First-principles data

Compound & Symmetry & System & observed & Theory & Remark & Computed band gap E$_g$ [eV] \\
\hline
orthorhombic Hf$_2$MoTl & Cmmm & - & - & HSE06 & - & 0.00 \\
rhombohedral Zr$_2$VAl$_3$ & R$\bar{3}$m & ε_[0001] = -1.2%, uniaxial & - & HSE12s & - & 0.00 \\
Na2CuAg3Cl6 & C2 & -3.6% biaxial strain in the (100) plane, other dimensions held & - & optB88-vdW & - & 1.00 \\
TiNi & Pmma & on the lattice of TiPd & unstrained TiNi (phase not stated): band gap 0 eV (metallic, no gap) & WC & - & 0.00 \\
La2Ag2SiAl & P3m1 & - & - & HSE03 & - & 0.00 \\
monoclinic AgTlSe$_2$O$_8$ & C2/m & - & - & LDA & doubtful: the gap is so narrow that the bands may be crossed or inverted & 0.10 \\
AuLi2Zn & F-43m & - & - & PBEsol & - & 0.00 \\
AuS2Br & C2221 & - & - & DSH & - & 1.92 \\